Simulation summary

Q: What does r2SCAN+rVV10 give for ZrO₂:Sr (6.25 cat%) in the monoclinic P21/c phase with compensating V_O on 3.12% of sites (zero pressure, one Zr₃₀Sr₂O₆₂ SQS) (remark: not checked against measurements)?
A: The Hill bulk modulus is 178 GPa and the Hill shear modulus is 70 GPa.

Q: What does r2SCAN+rVV10 give for free-standing TiO₂ in the rutile structure (P42/mnm, (110) slab, thickness = 4 cation layers) (2×1 lateral supercell (A = 38 Å²), top and bottom surfaces each carrying 4 HF) (remark: not checked against measurements)?
A: The mean bond length in cation layer 1 (counted from the surface, mean of both faces) is 1.935 Å and the mean bond length in cation layer 2 (counted from the surface, mean of both faces) is 1.951 Å.

Task: estimate the HSE06 result for O_S in a puckered GeS single layer without substrate (remark: such sites, shapes and spins missed their lab check).
Answer: net spin moment (charge -1) 1 μB, distance from the O atom to its nearest neighbour, Ge (charge -1) 1.79 Å, Bader charge of the O atom (charge -1) -1.32 e, net spin moment (charge -2) 0.0 μB, distance from the O atom to its nearest neighbour, Ge (charge -2) 1.81 Å and Bader charge of the O atom (charge -2) -1.31 e

Q: What does a collision-limit estimate on r2SCAN-D4//PBE0-D3(BJ) give for the gas-phase reaction Fe(C2H4)(CO)4 → Fe(CO)4 + C2H4 (remark: not checked against measurements; a ground state's spin is unsure)?
A: The log10 of an upper bound on the high-pressure rate constant in s⁻¹ (200 °C) is 5.0, the log10 of an upper bound on the high-pressure rate constant in s⁻¹ (300 °C) is 7.5 and the log10 of an upper bound on the high-pressure rate constant in s⁻¹ (400 °C) is 9.3.

Q: What does harmonic transition-state theory on rev-vdW-DF2 give for the reaction CH3C(CH2)N* → CH3C(CH)N* + H* on Mo(321) (remark: this method missed its lab check on barriers)?
A: The log10 of the forward rate constant in s⁻¹ (200 °C) is 9.5, the log10 of the forward rate constant in s⁻¹ (300 °C) is 10.2, the log10 of the forward rate constant in s⁻¹ (400 °C) is 10.8 and the log10 of the backward rate constant in s⁻¹ (300 °C, per site at unit coverages) is 4.1.

Task: estimate the rev-vdW-DF2 result for the reaction SiC* → C* + Si* on Al-terminated θ-CuAl2(001) (remark: the saddle has no imaginary mode on a rigid slab).
Answer: C-Si distance in the transition state (breaking bond) 2.55 Å, net Bader charge on the adsorbate in the transition state -3.40 e and zero-point correction to the forward barrier -0.03 eV

Q: What does ωB97X-D3(BJ) give for gaseous CBr2I2⁻ (doublet, anion of: dibromodiiodomethane)?
A: The lowest Hirshfeld spin population on one I atom is 0.09 and the highest Hirshfeld spin population on one I atom is 0.45.

Task: estimate the harmonic transition-state theory on r2SCAN+rVV10//rev-vdW-DF2 result for the reaction SiCl2I* → SiCl2* + I* on Si-terminated TaSi2(10-12) (remark: the same calculation in rev-vdW-DF2 missed its lab check on barriers; the surface itself rearranges).
Answer: log10 of the backward rate constant in s⁻¹ (300 °C, per site at unit coverages) 8.1

Q: What does rev-vdW-DF2 give for the reaction Al(CH3)Cl2* → Al(CH3)Cl* + Cl* on Al/Ir-terminated IrAl(110) (remark: this method missed its lab check)?
A: The activation barrier from the adsorbed reactant is 0.24 eV and the energy of the transition state relative to the gas-phase reactant is -1.70 eV.

Q: What does r2SCAN+rVV10 give for an unsupported w-ZnO(10-10) film (P6_3mc, 6 cation layers) (2×1 cell, with 1 × (3 O replaced by 2 N) on each face per 34 Å² cell) (remark: not checked against measurements)?
A: The mean bond length of N bound to 4 cations (at the surface) is 1.89 Å, the mean Bader charge of N bound to 4 cations (at the surface) is -1.44 e, the mean bond length of O bound to 3 cations (at the surface) is 1.89 Å and the mean Bader charge of O bound to 3 cations (at the surface) is -1.21 e.

Task: estimate the r²SCAN result for B substituting for Si at the coincidence interface of Si-terminated CoSi2(111) with Ru(0001) (substituting on the most open Si site, one solute atom per 0.86 nm², matched at 7:13 surface cells, rotated by 5.2°, Ru strained by 2% and 2%) (remark: not checked against measurements; an idealized interface, with no sites tried inside the Ru).
Answer: segregation energy from a substitutional site in bulk CoSi2 (negative if bound) 0.09 eV

Task: estimate the DD-PBE0 on HSE06 geometries result for interstitial P (Pᵢ) in zinc-blende InP (charge +2, spin 1/2, about C3v symmetry, nucleus: P with 3 P at 2.34 Å and 3 In at 2.91 Å, part of the defect and with the most spin) (remark: this charge is never the stable one; the isotropic part lacks core polarization).
Answer: isotropic ³¹P hyperfine coupling a 414 MHz and axial ³¹P hyperfine coupling b (A∥ = a + 2b) 174 MHz

Task: estimate the ωB97X-D3(BJ) result for the homogeneous gas-phase silylation step NbCl₅ + SiH₄ → Nb(SiH₃)Cl₄ + HCl.
Answer: Nb-Cl distance (reacting bond in the first reactant) 2.30 Å, Nb-Cl Mayer bond order (reacting bond in the first reactant) 1.13, Hirshfeld charge on the Nb in the first reactant 0.74 e, H-Si distance (reacting bond in the second reactant) 1.48 Å and H-Si Mayer bond order (reacting bond in the second reactant) 0.96

Task: estimate the HSE06 ΔSCF on r2SCAN geometries result for an O atom (neighbours Ga at 1.80 Å (which has 4 O), Ga at 1.97 Å (5 O), In at 2.16 Å (6 O), In at 2.30 Å (5 O); 2.64 Å from the defect) at interstitial H (charge -1; as H on metal; nearest metals In at 1.9 Å, In at 1.9 Å, Ga at 2.7 Å, Ga at 2.8 Å and Ga at 3.3 Å) in amorphous In-Ga-O with In:Ga = 1:2 (remark: not checked against measurements; a learned potential made the glass; usually not the lowest form at this charge; without the cell's charged background, about 0.2 eV higher per unit of positive charge).
Answer: core-level O 1s binding-energy shift (relative to its element's mean in the defect-free film) 0.50 eV

Task: estimate the LDA on r2SCAN+rVV10 geometries result for the 180° domain wall on the (100) plane in tetragonal Pb₀.₈₃₃Sr₀.₁₆₇TiO₃ (one random 180-site configuration) (remark: not checked against measurements).
Answer: wall energy 149 mJ/m²

Task: estimate the r²SCAN result for a Ga atom (neighbours O at 1.94, 1.97, 2.00, 2.02, 2.06 and 2.20 Å; nearest metal Zn at 2.87 Å) in amorphous In-Ga-Zn oxide (In:Ga:Zn = 5:1:3) (defect-free, quenched sample 4) (remark: not checked against measurements; a learned potential made the glass).
Answer: initial-state Ga 1s binding-energy shift (relative to its element's mean in the defect-free film) -0.16 eV

Task: estimate the HSE06 on r2SCAN geometries result for an O atom (bonded to 1 In and 2 Ga; 3.40 Å from the defect) at interstitial H (charge +1; as a hydroxyl; nearest metals In at 2.3 Å, Ga at 2.4 Å, In at 2.5 Å, Ga at 2.6 Å and Ga at 2.9 Å) in a-InGaZnO₄ (remark: such values missed their lab check; a learned potential made the glass).
Answer: quadrupole coupling C_Q of ¹⁷O 5.34 MHz

Task: estimate the LAK on r2SCAN geometries result for an O atom (bonded to 1 In and 3 Ga; 3.00 Å from the defect) at an O vacancy (charge 0; the missing O was bonded to 3 Ga; nearest metals Ga at 1.5 Å, Ga at 1.6 Å, Ga at 2.2 Å, Ga at 3.5 Å and Ga at 3.9 Å) in amorphous In-Ga-O with In:Ga = 1:5 (remark: such values missed their lab check; a learned potential made the glass).
Answer: quadrupole coupling C_Q of ¹⁷O -2.82 MHz

Q: What does LC-ωPBE-D3(BJ)/SMD//B3LYP-D4 give for the aqueous oxidation of the Si-Si bond of Si(OH)-Si at a corner of a ten-atom cage cut from silicon and capped with H, as on a (111) face (a cluster model of silicon) by HO2⁻ (1 M etchant, +3 explicit H2O, multi-step oxidation) (remark: this method missed its lab check; the change with temperature is unreliable)?
A: The log10 of the Eyring rate per bond in s⁻¹ (80 °C, 1 mol/L of etchant) is 4.7.

Q: What does RPBE give for Si substituting for Ni at the Σ3 (112)[1-10] symmetric tilt grain boundary in CsCl-type NiAl (one solute atom per 0.80 nm²) (remark: not checked against measurements)?
A: The segregation energy from a substitutional site in bulk NiAl (negative if bound) (most stable site) is -0.53 eV.

Q: What does ωB97M-V//ωB97X-D3(BJ) give for the gas-phase formation of ZnH(CH₃) and AlH₂(CH₃) from Zn(CH₃)₂ and AlH₃ via ligand exchange (remark: not checked against measurements)?
A: The reaction enthalpy at 298 K is -18.4 kJ/mol, the Gibbs energy of reaction at 100 °C and 1 bar is -23.5 kJ/mol, the Gibbs energy of reaction at 200 °C and 1 bar is -25.1 kJ/mol, the Gibbs energy of reaction at 300 °C and 1 bar is -26.7 kJ/mol and the Gibbs energy of reaction at 400 °C and 1 bar is -28.3 kJ/mol.

Q: What does ωB97X-D3(BJ) give for gaseous norbornadiene (name: bicyclo[2.2.1]hepta-2,5-diene)?
A: The zero-point energy is 3.549 eV.

Task: estimate the rev-vdW-DF2 result for an ordered monolayer of the silanetriol C10H7F17O3Si (O-H* + R-Si(OH)3 → O-Si(OH)2R* + H2O, R = 1H,1H,2H,2H-perfluorodecyl) on hydroxylated α-Al₂O₃(0001) slab with 15.3 bridging OH per nm² of surface (3.41 molecules/nm², 2 per cell) (remark: this kind of calculation missed its lab check; such tilts were far too large; the silanes aren't cross-linked).
Answer: mean tilt of the tails from the surface normal 30 degrees

Task: estimate the GGA-PBEsol result for an α-In2Se3-type monolayer of In2Se3 (at +4% biaxial strain, uniform polarization reversal at fixed lattice) (remark: not checked against measurements).
Answer: switching barrier 98.64 meV per 5-atom cell

Task: estimate the HSE06 ΔSCF on r2SCAN+rVV10 geometries result for a surface N atom (bonded to H and 3 Al; donating an H bond to N; 1.8 Å below the surface's top heavy atom; one of 6 alike) of AlN(10-10), with one NH2 on each top Al and one H on each top N (remark: its lab check passed, but had no case like this).
Answer: core-level N 1s binding energy (from the vacuum level, calibrated to one measured line) 401.90 eV and core-level N 1s binding-energy shift (relative to the substrate's own line) 0.96 eV

Q: What does HISS give for Hf_i near the m-HfO₂(001)/a-SiO₂ interface (within amorphous SiO₂, 1.1 Å off interface 2, attached to 5 O in charge state q = +4, to 6 O in charge state q = -2) (remark: one site in one model; includes a wider rearrangement of the stack; the defect moves or rebonds away from this site; the same calculation in HSE06 missed its lab check)?
A: The transition level above valence band of monoclinic HfO2 (+2/0) is 4.83 eV and the transition level above valence band of monoclinic HfO2 (0/-2) is 6.38 eV.

Task: estimate the HSE06 on r2SCAN+rVV10 geometries result for layered hexagonal (held flat) AlN with La on 16.7% of the cation sites (clamped to the wurtzite phase's (0001) plane at +1% biaxial strain, one quasi-random Al40La8N48 cell) (remark: not checked against measurements).
Answer: highest filled level relative to the wurtzite film's (aligned at the anions) 0.34 eV and lowest empty level relative to the wurtzite film's (aligned at the anions) -0.06 eV

Q: What does RPBE-D3//r2SCAN+rVV10 give for SiMe3F adsorbed on fluorinated monoclinic HfO2(-111), with 18.3 F per nm² (molecular adsorbate, areal density 0.76 nm⁻²) (remark: not checked against measurements; the surface is metastable, as it has a lower form; a bond of the surface opens)?
A: The adsorption energy (negative if bound) is -0.73 eV.

Q: What does r2SCAN+rVV10//rev-vdW-DF2 give for CO adlayer on the Al/Sc-terminated Al₃Sc(111) surface (supercell area of 1.16 nm²) (remark: not checked against measurements)?
A: The mean adsorption energy per adsorbate (negative if bound) (3.4 per nm²) is -1.14 eV, the mean adsorption energy per adsorbate (negative if bound) (5.2 per nm²) is -1.10 eV, the mean adsorption energy per adsorbate (negative if bound) (6.9 per nm²) is -1.04 eV, the mean adsorption energy per adsorbate (negative if bound) (8.6 per nm²) is -0.96 eV and the mean adsorption energy per adsorbate (negative if bound) (10.3 per nm²) is -0.90 eV.

Q: What does HSE06 give for a Ce-on-Mo substitution (Ce_{Mo}) in molybdenite (MoS₂) [P6₃/mmc] (remark: not checked against measurements)?
A: The zero phonon line (electron capture at charge -1) is 0.73 eV, the relaxation energy (electron capture at charge -1) is 0.02 eV, the emission peak if radiative (electron capture at charge -1) is 0.70 eV and the emission width at 300 K (electron capture at charge -1) is 0.08 eV.

Task: estimate the HSE06-D3(BJ)//r2SCAN+rVV10 result for the reaction Ge2H6(g) → GeH3* + GeH3* (dissociative adsorption) at the two atoms of one dimer (bare Ge and bare Ge) on Si₀.₅Ge₀.₅(001)-(2×1) with H background coverage around the reaction site, fully strained to Si (−2.0%) (2.36 nm² supercell) (remark: r2SCAN+rVV10 missed its lab check on barriers; one random arrangement of the alloy).
Answer: activation barrier (from the adsorbed state) 1.01 eV, transition-state energy (relative to the separated reactants) 0.32 eV and overall barrier (largest rise from any state to a later one) 1.01 eV

Q: What does optB88-vdW//r2SCAN+rVV10 give for the reaction SiMe3(NHSiMe3) → Si2C5H16N* + CH3* (SiMe3(NHSiMe3) = hexamethyldisilazane) on pristine W(110) (surface cell area 1.13 nm²) (remark: r2SCAN+rVV10 missed its lab check on barriers)?
A: The activation barrier (from the adsorbed state) is 0.60 eV and the transition-state energy (relative to the separated reactants) is -0.17 eV.